Simulation summary

* La2CuNiO5 (C2/c): r2SCAN ρ_calc 6.90 g/cm^3, signed distance to the hull of all other phases (positive above) 46 meV per atom, cohesive energy (E_coh) 5.86 eV/atom
* Ti4CrMn6Fe (P-3m1): r2SCAN ρ_calc 6.19 g/cm^3, signed distance to the hull of all other phases (positive above) 50 meV per atom, cohesive energy (E_coh) 3.94 eV/atom, Fermi-level density of states 0.76 per eV per atom
* V7O15 (P-1): r2SCAN+U ρ_calc 3.14 g/cm^3, signed distance to the hull of all other phases (positive above) 27 meV per atom
* BiPt2 (Fd-3m): r2SCAN ρ_calc 17.23 g/cm^3, signed distance to the hull of all other phases (positive above) 191 meV per atom, cohesive energy (E_coh) 4.54 eV/atom, Fermi-level density of states 1.00 per eV per atom
* Hg4CoI10 (I-4): r2SCAN+U ρ_calc 3.78 g/cm^3, signed distance to the hull of all other phases (positive above) 19 meV per atom
* Mn3PN4 (I-42m): r2SCAN ρ_calc 4.81 g/cm^3, signed distance to the hull of all other phases (positive above) -107 meV per atom, cohesive energy (E_coh) 4.68 eV/atom, Fermi-level density of states 0.04 per eV per atom
* Cu2Pt5Mn3 (P4/m): r2SCAN ρ_calc 14.81 g/cm^3, cohesive energy (E_coh) 5.13 eV/atom, Fermi-level density of states 0.354 per eV per atom
* RuUB4 (Cmmm): PBE ρ_calc 10.49 g/cm^3, signed distance to the hull of all other phases (positive above) -62 meV per atom, cohesive energy (E_coh) 6.87 eV/atom, Fermi-level density of states 0.74 per eV per atom
* TiNbCSe (Pnma): PBE ρ_calc 6.79 g/cm^3, signed distance to the hull of all other phases (positive above) 15 meV per atom, cohesive energy (E_coh) 6.59 eV/atom, Fermi-level density of states 0.35 per eV per atom
* MgY2S2F4 (I4mm): r2SCAN ρ_calc 3.62 g/cm^3, signed distance to the hull of all other phases (positive above) 127 meV per atom, cohesive energy (E_coh) 5.54 eV/atom
* LaAuO6Se (C2/m): r2SCAN+rVV10 ρ_calc 5.83 g/cm^3, cohesive energy (E_coh) 4.57 eV/atom
* K5RbO3 (P3m1): r2SCAN ρ_calc 2.73 g/cm^3, signed distance to the hull of all other phases (positive above) 5 meV per atom, cohesive energy (E_coh) 2.65 eV/atom
* WAgF8 (P21/m): r2SCAN+U ρ_calc 5.41 g/cm^3, signed distance to the hull of all other phases (positive above) 45 meV per atom
* CeNiGa (P-62m): r2SCAN ρ_calc 8.29 g/cm^3, signed distance to the hull of all other phases (positive above) -62 meV per atom, cohesive energy (E_coh) 4.42 eV/atom, Fermi-level density of states 0.64 per eV per atom
* V2O5H2 (C2/m): r2SCAN+rVV10 ρ_calc 3.62 g/cm^3, signed distance to the hull of all other phases (positive above) 50 meV per atom, cohesive energy (E_coh) 5.29 eV/atom
* GaMnCu2Te4 (I-42m): HSE06 ρ_calc 5.60 g/cm^3
* ScMg3Cu4 (Im-3m): r2SCAN ρ_calc 4.89 g/cm^3, signed distance to the hull of all other phases (positive above) 108 meV per atom, cohesive energy (E_coh) 3.16 eV/atom, Fermi-level density of states 0.52 per eV per atom
* AuLiI4 (P21/c): optB86b-vdW ρ_calc 5.69 g/cm^3, signed distance to the hull of all other phases (positive above) 35 meV per atom
* CdScC2O6 (R-3): r2SCAN ρ_calc 3.68 g/cm^3, cohesive energy (E_coh) 5.61 eV/atom
* Lu4Hf2O7N2 (C2/m): r2SCAN ρ_calc 10.48 g/cm^3, signed distance to the hull of all other phases (positive above) 83 meV per atom, cohesive energy (E_coh) 7.26 eV/atom
* ordered CI2.5Cl4.5 (P1): r2SCAN+D4 ρ_calc 3.04 g/cm^3, signed distance to the hull of all other phases (positive above) 102 meV per atom
* Mn5Bi2O12 (R-3): r2SCAN ρ_calc 6.15 g/cm^3, signed distance to the hull of all other phases (positive above) 86 meV per atom, cohesive energy (E_coh) 4.69 eV/atom
* KH4Cl5 (P4/nbm): r2SCAN+rVV10 ρ_calc 1.57 g/cm^3, cohesive energy (E_coh) 2.64 eV/atom
* NaLaNiWO6 (P21/m): r2SCAN+U ρ_calc 6.97 g/cm^3, signed distance to the hull of all other phases (positive above) 0 meV per atom